LaSH (100) surface [P4/nmm], 12.2 Å slab by revPBE+D3(BJ) (remark: doubtful: it includes the strain energy of another functional's geometry) → surface energy 1.39 J/m2
Cd2AsP3 [C2] by GGA-PBEsol → isotropic shear modulus μ (Hill approximation) 25.87 GPa, VRH Young's modulus 66.41 GPa, highest Γ-point phonon frequency of the simulation cell 441.3 cm-1, formation energy referenced to the I4122 phases of CdAs₂ and CdP₂ 10.94 meV per atom, Poisson's ratio (Voigt–Reuss–Hill average) 0.283, longitudinal wave velocity of the polycrystalline aggregate 4.200 km s⁻¹
WMo₃Se₃Te₅ [P3m1], As(Te) (site 1 of 5), site fraction 1/15 by optB88-vdW → energy of substitution 0.59 eV
Na6PbO5 [I4mm] by HSE → calculated band gap 2.50 eV
TaNbCN [Cm] by MACE-MPA-0 (machine-learned potential) → isotropic shear modulus μ (Hill approximation) 106.8 GPa, VRH Young's modulus 287.6 GPa, Poisson's ratio (Voigt–Reuss–Hill average) 0.347, longitudinal wave velocity of the polycrystalline aggregate 6.437 km s⁻¹, isotropic aggregate VS 3.113 km s⁻¹, ΘD (elastic) 464.2 K
HfTiSi₂ (010) surface [Pmc2₁], 15.3 Å slab by GGA-PBEsol → surface energy 2.63 J/m2
Ca₂AgZn [Amm2] by PET-MAD-S 1.6 (machine-learned potential) → ΔHf -0.29 eV atom⁻¹
rock-salt CsBr [Fm-3m] by MACE-MPA-0 (machine-learned potential) → volume 49.4 Å3/atom
SnSi₃ (100) surface [P2/m], film thickness: 5.7 Å, termination: H by SCAN → calculated band gap 1.49 eV
InGaAsSb (112̄0) surface [P3m1], 8.7 Å slab by LAK (remark: doubtful: it includes the strain energy of another functional's geometry) → surface energy 0.48 J/m2
TaNb₃P₄ [Pm], V(Nb)× (site 2 of 3), supercell of 32 atoms by r²SCAN → near-Fermi-level density of states (DOS, window half-width ≈ 0.4 eV) 0.518 states/eV per atom
delta-AuSn [P6₃/mmc] by PET-OMat-S (machine-learned potential) → ΔHf -0.21 eV atom⁻¹ [experimental value: formation enthalpy -30.5 kJ/mol (hexagonal, 298 K)]